Simulation summary

When the reaction SiF4(g) → SiF3* + F* (dissociative adsorption) at the two atoms of one dimer (bare Si and bare Si) on otherwise H-covered 3C-SiC(001)-2×1 (1.52 nm² cell) is calculated with HSE06-D3(BJ)//r2SCAN+rVV10 (remark: r2SCAN+rVV10 missed its lab check on barriers), the activation barrier relative to the adsorbed state is 0.10 eV, the E<sub>TS</sub> relative to separated reactants is -0.28 eV, the E<sub>a</sub>,rev is 2.74 eV and the max(E<sub>j</sub> − E<sub>i</sub>) over all states i and later states j of the reaction path is 0.10 eV.
When an O atom (neighbours Ga at 1.91 Å (which has 4 O), Zn at 2.00 Å (4 O), Zn at 2.11 Å (4 O), In at 2.17 Å (4 O)) in amorphous mixed oxide of indium, gallium and zinc in the atomic proportions 2:1:3 (non-defective cell, melt-quench realization 3, spectrum broadened by 1 eV, photon energies calibrated using the experimental ZnO peak) is calculated with LAK with a full core hole on r2SCAN geometries (remark: such values missed their lab check; a learned potential made the glass), the E<sub>onset</sub> (O K-edge, σ = 0.25 Mb) is 532.05 eV, the centre of gravity of the oxygen K-edge X-ray absorption spectrum over 528–548 eV is 538.43 eV, the energy of the 1st of 5 peaks in the oxygen K-edge X-ray absorption spectrum is 534.9 eV, the O K-edge absorption peak energy (2nd of 5 peaks) is 537.1 eV, the O K-edge XANES peak position (peak 3 of 5) is 539.8 eV and the photon energy of the 4th of 5 absorption maxima at the oxygen K edge is 545.4 eV.